DFT results

trigonal Co1 Cu3 Ni4 (P3m1, #156), Ag on the Cu site (next to 3 Co and 9 Cu), 16.7% Ag substitution / HSE06 hybrid DFT / density of electronic states g(E) within roughly 0.4 eV on either side of the Fermi level 0.279 states/eV per atom / spin polarization ratio near the Fermi energy -16.89 % / maximum local spin moment 2.076 μ_B
orthorhombic Mo1 Nb1 S1 Se3 (Pmm2, #25) / r2SCAN meta-GGA / density of electronic states g(E) within roughly 0.4 eV on either side of the Fermi level 0.453 states/eV per atom
monoclinic O6 Sc1 Sr2 Zr1 (C2/m, #12), N on the O site (3-fold site), 1 out of 18 / DFT-LDA / density of electronic states g(E) within roughly 0.4 eV on either side of the Fermi level 0.649 states/eV per atom
Mo2C (P-31m), Pb substituting for Mo, 1 in 18 / GGA-PBEsol / density of electronic states g(E) within roughly 0.4 eV on either side of the Fermi level 0.598 states/eV per atom